Computed values

Within DFT-r2SCAN, a (10-10)-oriented surface of Mg (magnesium) [P6<sub>3</sub>/mmc, no. 194] (16.5 Å thick slab, relaxed (1×1) surface, cleaved between atomic layers 1.83 Å apart, Mg atom 0.76 Å below the topmost atom) is found to have an outward displacement from the bulk site of 0.09 Å, a lateral displacement from the bulk site of 0.00 Å and a shortest Mg-Mg distance of 3.117 Å.
a Si dangling bond (backed by three C) with added NH2 near the interface of SiO2 on the polar faces of 4H-SiC (model 3) (interface 1 (SiO<sub>2</sub> on the silicon face, (0001), of 4H-SiC), 0.7 Å into the 4H-SiC) was studied in DFT-HSE06 (remark: one site in one model; shallow levels aren't counted; a lower structure may be missing; its depth differs with its charge), where its stable charge across the gap of 4H-SiC equals 0.00 e.
Within RPBE, near-interface Si dangling bond (back bonds: 2 N, 1 O) in Si<sub>4</sub>O<sub>5</sub>N<sub>2</sub> on Si(001) (1.9 Å into the amorphous Si4O5N2 from interface 1, total charge 0, reaction: Si• + H2S → Si-SH + H) (remark: one path at one site in one model; not checked against measurements) is found to have a reaction energy (final less initial state) of 0.74 eV.
Within DFT-r2SCAN, the S<sub>O</sub>-Ta<sub>Hf</sub> complex in monoclinic hafnium oxide [P2<sub>1</sub>/c, no. 14] (q = +1, 3-fold coordinated O site, host O–Hf bond lengths 2.04–2.14 Å) is found to have a Bader charge of O (one atom 4.9 Å from the defect's centre) of -1.34 e.
The band of the bend of OH bonded to Al (the higher in wavenumber of 2 such; one mode per cell) at the reacting site after the step O-H* + HfCl4 → O-HfCl3* + HCl on hydroxylated α-Al<sub>2</sub>O<sub>3</sub>(1-102) slab bearing 4.1 terminal and 4.1 bridged OH per square nanometer of surface (A<sub>cell</sub> = 1.2 nm²) was studied in rev-vdW-DF2 (remark: not checked against measurements; the product may have lower forms; less sure, as it couples to atoms that were held), where its infrared intensity (per cell, field normal to the surface) equals 5.8 km/mol.
a metal-ferroelectric-metal stack of (001)-oriented P4mm BaTiO<sub>3</sub> and Pt(001) electrodes at zero bias (film of 17 cation planes ending in BaO, fcc Pt taking the film's in-plane lattice, abrupt single-domain model, one complete Sr layer replacing the outermost cations at the top interface, top interface at the tail of P) was studied in TASK on r2SCAN+rVV10 geometries (remark: not checked against measurements), where its shift of the top interface's electron barrier from the stoichiometric interface's equals 0.33 eV.
substitutional In on an Hf site near the amorphous HfO<sub>2</sub>/amorphous In<sub>3</sub>GaZn<sub>2</sub>O<sub>8</sub> interface (d = 0.7 Å from interface 2 (a-HfO<sub>2</sub> side), 8-coordinated by O, E<sub>F</sub> = E<sub>V</sub> of a-In<sub>3</sub>GaZn<sub>2</sub>O<sub>8</sub>, reservoirs tetragonal In and hcp Hf) was studied in DFT-r2SCAN (remark: one site in one model; includes a wider rearrangement of the stack; not checked against measurements), where its formation energy (charge +1) equals 7.62 eV.
the gas-phase dissociative electron attachment e⁻ + Se(OiPr)2 → Se(OiPr) + OiPr⁻ was studied in CCSD(T)//ωB97X-D3(BJ) (remark: not checked against measurements), where its thermochemical threshold energy at 0 K equals 0.78 eV.
Within RPBE, a single O adatom on bare NiSi(010), in the setting Pnma, whose b is the shortest axis (remark: the same calculation in r2SCAN+rVV10 missed its lab check on barriers; probably depends on the cell's size; the thin slab distorts; the surface is metastable, as it has a lower form) is found to have a hopping diffusion barrier in the easiest direction of 0.878 eV and a hopping diffusion barrier in the second easiest direction of 2.510 eV.
The reaction HCl(g) → Cl(surface) + 1/2 H2(g) on initially bare Co(0001), after adsorbing 9.5 Cl per nm² (0.63 nm² cell) was studied in rev-vdW-DF2//r2SCAN+rVV10 (remark: r2SCAN+rVV10 missed its lab check), where its mean reaction energy (from zero up to this coverage) equals -1.08 eV.
Within HSE06 (partly with r2SCAN force constants) + T-matrix and Boltzmann transport, Cl on O's site in alpha-Ga2O3 [R-3c] (charge +1, no free-carrier scattering, 1e20 defects/cm³) (remark: the same calculation in r2SCAN missed its lab check on dopants that give free carriers; the defect's scattering is probably a little low) is found to have a mean phonon-defect scattering rate from the force-constant change alone (1.5 THz) of 1.2 ns⁻¹, a mean phonon-defect scattering rate from the force-constant change alone (2 THz) of 4.6 ns⁻¹, a mean phonon-defect scattering rate from the force-constant change alone (3 THz) of 69 ns⁻¹, a mean phonon-defect scattering rate from the force-constant change alone (4 THz) of 83 ns⁻¹, a mean phonon-defect scattering rate from the force-constant change alone (6 THz) of 68 ns⁻¹ and a mean phonon-defect scattering rate from the force-constant change alone (8 THz) of 120 ns⁻¹.
A random O atom in melt-quenched amorphous InGaZnO<sub>4</sub> (quench rate 3 K/ps) (non-defective) was studied in r2SCAN with a full core hole (remark: such values missed their lab check; a learned potential made the glass), where its onset of the O K-edge absorption (where the cross-section reaches 0.25 Mb, with 1 eV broadening, calibrated to ZnO's measured peak, mean over the 3 sites where it's bonded to 1 Ga and 3 Zn) equals 532.38 eV, its onset of the O K-edge absorption (where the cross-section reaches 0.25 Mb, with 1 eV broadening, calibrated to ZnO's measured peak, mean over the 5 sites where it's bonded to 2 In and 1 Ga) equals 531.78 eV, its onset of the O K-edge absorption (where the cross-section reaches 0.25 Mb, with 1 eV broadening, calibrated to ZnO's measured peak, mean over the 5 sites where it's bonded to 2 In, 1 Ga and 1 Zn) equals 532.16 eV, its onset of the O K-edge absorption (where the cross-section reaches 0.25 Mb, with 1 eV broadening, calibrated to ZnO's measured peak, mean over the 3 sites where it's bonded to 2 In and 2 Zn) equals 531.67 eV and its onset of the O K-edge absorption (where the cross-section reaches 0.25 Mb, with 1 eV broadening, calibrated to ZnO's measured peak, mean over the 3 sites where it's bonded to 3 In and 1 Zn) equals 531.57 eV.
a vacuum-separated ZrO<sub>2</sub> (101) slab containing 5 cation planes and constructed from the tetragonal structure (space group P42/nmc) (indices referred to a 3.6 × 3.6 × 5.2 Å cell, 4 O adsorbed as peroxide per 45 Å² surface cell on each side) was studied in LDA on r2SCAN+rVV10 geometries (remark: not checked against measurements; it may have no barrier to the lower form; only metastable), where its surface energy (mean of both faces, relative to the crystal and free O2 at 0 K) equals 1.54 J/m², its energy relative to the bulk monoclinic (P21/c) phase and free O2 at 0 K equals 490.7 meV per cation, its energy change from the bare film (per O added as a peroxide, taking up O2, negative if favorable) equals 0.089 eV and its magnitude of the difference between its faces' vacuum levels equals 0.12 eV.
the gas-phase formation of GaH<sub>2</sub>(CH<sub>3</sub>) and SiH<sub>3</sub>CH<sub>3</sub> from GaH(CH<sub>3</sub>)<sub>2</sub> and SiH<sub>4</sub> via ligand exchange was studied in transition-state theory with Eckart tunneling on PW6B95-D3(BJ)//ωB97X-D3(BJ) (remark: not checked against measurements), where its log10 of the rate constant in cm³ molecule⁻¹ s⁻¹ (100 °C, high-pressure limit) equals -29.4, its log10 of the rate constant in cm³ molecule⁻¹ s⁻¹ (200 °C, high-pressure limit) equals -26.1, its log10 of the rate constant in cm³ molecule⁻¹ s⁻¹ (300 °C, high-pressure limit) equals -23.8 and its log10 of the rate constant in cm³ molecule⁻¹ s⁻¹ (400 °C, high-pressure limit) equals -22.2.
the aqueous conversion of [In(C4H4O6)(OH)(H2O)4] (octahedral, singlet, ligand bound by 1 carboxyl O, protonated at alcohol O ×2) to [In(C4H4O6)(OH)(H2O)2] (octahedral, singlet, ligand bound by 1 alcohol OH and 2 carboxyl O, protonated at alcohol O and coordinated alcohol O) (balanced by liquid water; ligand, in any protonation state: L-tartrate) was studied in ωB97M-V/SMD//B3LYP-D4 with 12 explicit outer waters and a learned potential's vibrations (remark: not checked against measurements; unsure by about 10 kJ/mol), where its standard Gibbs energy change at 25 °C equals 5.0 kJ/mol.
Within transition-state theory on RPBE with PBEsol's prefactor, a single Zn adatom at a close-packed step of Nb(110) (remark: the same calculation in r2SCAN+rVV10 missed its lab check on barriers; the slab's magnetism may be an artefact) is found to have a rate per path of hopping along the step's foot (25 °C) of 7.5e+08 s⁻¹, a rate per path of hopping along the step's foot (100 °C) of 3.7e+09 s⁻¹, a rate per path of hopping along the step's foot (250 °C) of 2.3e+10 s⁻¹ and a rate per path of hopping along the step's foot (400 °C) of 6.5e+10 s⁻¹.
Within DFT-HSE06, the Pt adatom defect in free-standing monolayer GaS (remark: such sites, shapes and spins missed their lab check) is found to have a net spin moment (charge -2) of 0.0 μB, a distance from the Pt atom to its nearest neighbour, S (charge -2) of 2.27 Å, a height of the Pt atom above the sheet's outer atomic plane (charge -2) of 0.27 Å and a Bader charge of the Pt atom (charge -2) of -0.30 e.
Within harmonic transition-state theory on r2SCAN+rVV10//rev-vdW-DF2, the reaction Ru(EtCp)2* → Ru(cyclo[C(CHCH3)CHCHCHCH])(EtCp)* + H* on Ru(0001) precovered with 7.5 CO per nm² (1.59 nm² cell) (remark: the same calculation in rev-vdW-DF2 missed its lab check on clean surfaces' barriers; may be too fast, as any rise to the separated fragments isn't counted) is found to have a log10 of the forward rate constant in s⁻¹ (200 °C) of 9.2, a log10 of the forward rate constant in s⁻¹ (300 °C) of 9.9 and a log10 of the forward rate constant in s⁻¹ (400 °C) of 10.3.
Within DD-r2SCAN, a Co<sub>In</sub> center in bixbyite indium oxide (6-fold O-coordinated In site, mean distance 2.18 Å, total magnetic moment 4 μB for q = 0 and 3 μB for q = -1) (remark: the carrier changes its orbital on the way; a real capture probably passes through an excited state; the host also self-traps holes; such barriers missed their lab check, and real ones can be far lower) is found to have a Marcus capture barrier (hole capture at charge -1) of 0.62 eV.
the aqueous cleavage of the Si-N bond of SiCl(OH)2-NHSiH3 (a cluster model of nitride with leftover Cl) by HF2⁻ with NH4⁺ (associative reaction path, 1 M etchant as a preformed complex, 3 added explicit waters) was studied in PBE0-D3(BJ)/SMD//B3LYP-D4 (remark: this method missed its lab check), where its Gibbs energy of the reactant complex relative to the separated reactants (25 °C) equals 7.6 kJ/mol, its Gibbs energy of the first transition state relative to the separated reactants (Si-F forms and H transfer, 25 °C) equals 44.0 kJ/mol, its Gibbs energy of the first intermediate relative to the separated reactants (adduct, 25 °C) equals 8.6 kJ/mol, its Gibbs energy of the second transition state relative to the separated reactants (2 H transfers, 25 °C) equals 18.8 kJ/mol, its Gibbs energy of the second intermediate relative to the separated reactants (adduct, 25 °C) equals -2.0 kJ/mol and its Gibbs energy of the third transition state relative to the separated reactants (Si-N breaks, 25 °C) equals 8.4 kJ/mol.
Within DFT-r2SCAN, diffusion of scandium-site gallium via scandium vacancies in cubic scandium oxide (path: the lowest for long-range travel, charge -3) (remark: not checked against measurements) is found to have a migration barrier of 2.24 eV.
Ir on Cu's site in Cu2O [Pn-3m] (in the growth that favours it most, with chemical potentials relative to the elements of 0 eV for Ir and 0 eV for Cu) was studied in r2SCAN with HSE06 band edges (remark: not converged with the cell's size; not checked against measurements), where its formation energy with Fermi level at valence band top (charge +2) equals 1.02 eV.
Within DFT-r2SCAN, flat-held layered hexagonal Al<sub>0.75</sub>Sc<sub>0.25</sub>N containing As substituents on 8.33% of anion sites (zero stress, one Al<sub>36</sub>Sc<sub>12</sub>N<sub>44</sub>As<sub>4</sub> special quasirandom structure (SQS)) (remark: not checked against measurements) is found to have an energy relative to the wurtzite phase of 242.1 meV per formula unit.
Within rev-vdW-DF2, an ordered monolayer of C6H6O (R-OH → RO* + H*, R = phenyl, H* on a surface anion) on bare GaN(10-10) surface (3.04 × 10¹⁴ molecules/cm², 1 per cell) (remark: this kind of calculation missed its lab check; such changes were mostly too negative) is found to have a change in work function on coating (the step in the vacuum level, with no band bending) of -0.89 eV.
Within PBE0-D3(BJ)//ωB97X-D3(BJ), the gas-phase ligand exchange Ru(acac)2(CO)2 + SiH(CH3)3 → RuH(acac)(CO)2 + Si(CH3)3(OC(CH3)(CHC(CH3)(O))) (acac: acetylacetonate) (remark: not checked against measurements) is found to have a reaction enthalpy at 298 K of 2.8 kJ/mol.
Within DFT-PBEsol, the asymmetric Σ17 61.9° (1 -5 5)/(-7 -1 1) GB in fluorite-type CoSi<sub>2</sub> with interstitial C (number 76 of 107 candidate sites, most stable first, ranked by a machine-learned force field, solute areal density 0.99 nm⁻²) (remark: not checked against measurements; may depend on the cell's size) is found to have a segregation energy from its most stable site in bulk CoSi2 (negative if bound) of 1.25 eV.
Within r2SCAN-D4/SMD//B3LYP-D4, Si-Br cleavage in SiH(SiH<sub>3</sub>)<sub>2</sub>-Br by F⁻ (halogen-etched Si cluster model, aqueous) (3 additional explicit water molecules, 1 M etchant, associative mechanism) (remark: this method missed its lab check; no saddle was found, so a constrained structure stands in for it) is found to have a Gibbs energy of the second transition state relative to the separated reactants (Si-Br breaks, 25 °C) of -35.8 kJ/mol.
Within LAK on r2SCAN geometries, a Ga atom (neighbours O at 1.91, 1.94, 1.95 and 2.01 Å; H at 1.65 Å; nearest metal In at 2.87 Å; 1.65 Å from the defect) at an O vacancy with one H 2.0 Å away (charge -1; as H on metal; the missing O was bonded to 1 In and 2 Ga; the metals nearest to the vacant site are In at 1.5 Å, Ga at 2.0 Å, Ga at 2.6 Å, Zn at 3.3 Å and Ga at 3.4 Å) in amorphous 2:3:1 indium-gallium-zinc oxide (remark: such values missed their lab check; a learned potential made the glass; it may ionize in a larger cell; metals trap two of the electrons, and in HSE06 such forms are almost never as stable as charge +1) is found to have a quadrupole coupling C_Q of ⁷¹Ga of -12.7 MHz and a field-gradient asymmetry η of 0.79.
Within harmonic transition-state theory on r2SCAN+rVV10//rev-vdW-DF2, the reaction SiHCl3* → SiCl3* + H* on Si-terminated C54-TiSi2(111) precovered with 8.8 CH3 per nm² (1.36 nm² cell) (remark: the same calculation in rev-vdW-DF2 missed its lab check on clean surfaces' barriers; the surface itself rearranges; the barrier may be too high, as the path starts above the reactants' lowest state; the layer rearranges into a higher form than its reference, and a lower one may exist; may include a further rebuilding of the surface; a lower path, on which other bonds change too, may exist; the barrier may be too low, as DFT didn't follow the whole path; may be too fast, as any rise to the separated fragments isn't counted) is found to have a log10 of the forward rate constant in s⁻¹ (200 °C) of -5.5, a log10 of the forward rate constant in s⁻¹ (300 °C) of -2.3 and a log10 of the forward rate constant in s⁻¹ (400 °C) of 0.0.
Within rev-vdW-DF2, an ordered monolayer of the phosphonic acid C2H7O3P (R-PO(OH)2 → RPO3H* + ½ H2, R = ethyl) on (111) face of bare platinum (5 × 10¹⁴ molecules/cm², 1 per cell) (remark: this kind of calculation missed its lab check; includes a rearrangement of the surface) is found to have a monolayer thickness (from the uncoated surface's top atom to the molecules', not counting H) of 5.4 Å.
Within r2SCAN-D4//ωB97X-D3(BJ), the gas-phase reaction in which NH<sub>3</sub> adds oxidatively to the acetylacetonato complex Ir(acac)(CO)<sub>2</sub> to produce IrH(acac)(NH<sub>2</sub>)(CO)<sub>2</sub> (acac: acetylacetonate) (remark: the same calculation in ωB97M-V missed its lab check on transition metals' reaction enthalpies) is found to have a reaction enthalpy at 298 K of 44.6 kJ/mol.
The band of the twist of CH2 bonded to C and N (mixed with the rock of CH3 bonded to C; one mode per cell) at the reacting site after the step N-Hf(NH2)(NEtMe)2* + NH3 → N-Hf(NH2)2(NEtMe)* + HNEtMe (earlier: Hf(NEtMe)4 binds at N-H and loses NEtMe as HNEtMe, then NH3 replaces the grafted group's NEtMe with NH2, releasing HNEtMe) on β-Si<sub>3</sub>N<sub>4</sub>(0001) functionalized with NH<sub>2</sub> at 6.0/nm² and NH at 6.0/nm² (A<sub>cell</sub> = 1.5 nm²) was studied in DFT-PBEsol (remark: not checked against measurements; the product may have lower forms), where its infrared intensity (per cell, field normal to the surface) equals 0.1 km/mol.